Ba2ZnAl7 (P-4m2), neutral Al vacancy (site 1 of 5), 40-atom cell, from the pure elements by MACE-MPA-0 (machine-learned potential) => defect formation enthalpy ΔH$_f$ 1.27 eV
SnAuSb (P3m1, #156), neutral Sb$_{\mathrm{i}}$, 27-atom supercell, elemental reference states by HSE06 (remark: doubtful: it includes the strain energy of another functional's geometry) => defect formation enthalpy ΔH$_f$ 0.43 eV
SnPtLa (P31m, #157), neutral V$_{\mathrm{Pt}}$ (next to 3 La and 6 Sn), 27-atom supercell, elemental reference states by PBEsol => defect formation enthalpy ΔH$_f$ 2.33 eV
GaIn$_5$P$_2$Sb$_4$ (Pmm2, #25), neutral V$_{\mathrm{In}}$ (site 5 of 5), 24-atom supercell, elemental reference states by LDA => defect formation enthalpy ΔH$_f$ 2.65 eV
Al$_2$AgCo (Fm$\bar{3}$m, #225), neutral V$_{\mathrm{Ag}}$, 32-atom supercell, elemental reference states by r2SCAN => defect formation enthalpy ΔH$_f$ -1.29 eV
GaIn$_2$Sb$_3$ (P2$_1$, #4), neutral O$_{\mathrm{i}}$, 24-atom supercell, elemental reference states by PBEsol+D3 (remark: doubtful: it includes the strain energy of another functional's geometry) => defect formation enthalpy ΔH$_f$ -1.28 eV
SnCo$_4$Sb$_{12}$ (Im$\bar{3}$, #204), neutral V$_{\mathrm{Sb}}$, 34-atom supercell, elemental reference states by HSE06 (remark: doubtful: it includes the strain energy of another functional's geometry) => defect formation enthalpy ΔH$_f$ -0.99 eV
PbCd5S3Se3 (Cm), neutral S vacancy (next to 2 Cd and 2 Pb), 36-atom cell, from the pure elements by MACE-MPA-0+D3(BJ) (machine-learned potential) => defect formation enthalpy ΔH$_f$ 1.68 eV
InCuAg$_4$ (P4/mmm, #123), neutral V$_{\mathrm{Ag}}$ (12-fold site), 24-atom supercell, elemental reference states by optPBE-vdW (remark: doubtful: it includes the strain energy of another functional's geometry) => defect formation enthalpy ΔH$_f$ 0.27 eV
Mo$_4$TiS$_8$Se$_2$, neutral Ti$_{\mathrm{Mo}}$ (site 2 of 4) in a sheet, 30-atom supercell, elemental reference states by r2SCAN => defect formation enthalpy ΔH$_f$ -0.86 eV
IrFe$_3$Sr$_4$Si$_4$ (P$\bar{4}$m2, #115), neutral V$_{\mathrm{Si}}$ (next to 4 Fe), 24-atom supercell, elemental reference states by PET-OMat-S (machine-learned potential) => defect formation enthalpy ΔH$_f$ 3.27 eV
MoNbN$_2$ (Pmma, #51), neutral V$_{\mathrm{N}}$ (next to 2 Mo and 4 Nb), 32-atom supercell, elemental reference states by r2SCAN+D3(BJ) (remark: doubtful: it includes the strain energy of another functional's geometry) => defect formation enthalpy ΔH$_f$ 3.01 eV